Computed values

SnVO₂ (R3̄m) by DFT (PBEsol) -> net moment 0.47 μB per atom
CsH (P63/mmc), (10-10) surface, 18.6 Å film by HSE06 hybrid DFT -> theoretical smallest direct gap 2.304 eV [experimental value: CsH (Fm-3m): band gap 4.4 eV (at zero pressure)]
Ti2TaMo3 (P3m1), (11-20) surface, 4.5 Å film by r2SCAN meta-GGA -> density of states within about 0.2 eV of the Fermi level 1.653 states/eV per atom
SnTiZr₂ (P4/mmm), neutral Ti_{Sn} defect, supercell of 32 atoms by r2SCAN meta-GGA -> mean outward shift of the defect site's first shell of neighbours -0.083 Å, largest shift of a host atom 0.109 Å
Co3IrAlGa3 (Pmmm) by r2SCAN meta-GGA (remark: doubtful: the cells may be in different spin or electronic states, so their differences needn't come from the stated change) -> volume 12.1 Å³ per atom
PdRh₄, thin film exposing the (001) face, ≈14-Å-thick layer, film plane {110} in the underlying cubic frame, outermost Rh exchanged for Ir by HSE06 hybrid DFT -> density of states within about 0.2 eV of the Fermi level 1.018 states/eV per atom
orthorhombic ZnGeN₂ (010), d_slab = 16.0 Å by HSE06 hybrid DFT -> ionization potential 6.85 eV
Zn₃Mg₆Sr₂ (101̄0) (P6̄2m), d_slab = 22.1 Å by MACE-MPA-0 (machine-learned potential) -> surface energy 0.52 J/m²
In₂ZnBa₅ (010) (Pbam), d_slab = 21.2 Å by HSE06 hybrid DFT (remark: doubtful: it includes the strain energy of another functional's geometry) -> surface energy 0.29 J/m²
Sr2CoCuP2 (P-6m2), (11-20) surface, 3.9 Å film by r2SCAN meta-GGA -> surface energy 0.87 J/m²
In₅AgMg₄ (P4/mmm) by r2SCAN+D3(BJ)-ATM -> density of states within about 0.4 eV of the Fermi level 0.356 states/eV per atom
Y₂CaSe₄ (P2/m), neutral Caᵢ defect, supercell of 28 atoms by DFT (PBEsol) (remark: doubtful) -> net spin moment of the cell 0.286 μB, largest spin moment on one atom 0.019 μB
ZnSe (P4₂/mnm) by PET-MAD-S 1.6 (machine-learned potential) -> energy of formation -0.81 eV per atom [experimental value: ZnSe (F-43m): formation enthalpy -38 kcal/mol (298 K)]
Zn₄Ni₂Sc₅Y (C2/m) by r2SCAN meta-GGA -> energy of formation -0.42 eV per atom
Mo₈VNbSi₆ (C2), neutral Va_{Si} defect (next to 8 Mo, 1 Nb and 1 V), supercell of 32 atoms by TM -> density of states within about 0.4 eV of the Fermi level 0.660 states/eV per atom
ordered Mg₀.₄Cd₀.₄Hg₀.₂S (Cm) by MACE-MPA-0 (machine-learned potential) -> shear modulus (Hill average) 16.23 GPa, Young's modulus (Hill average) 44.09 GPa, Poisson's ratio (Hill average) 0.358, longitudinal speed of sound in a polycrystal 4.190 km/s, transverse speed of sound in a polycrystal 1.968 km/s, elastic Debye temperature 225.1 K